- Na2ScO6I (R-3): SOGGA Debye characteristic temperature from elastic data 560.6 K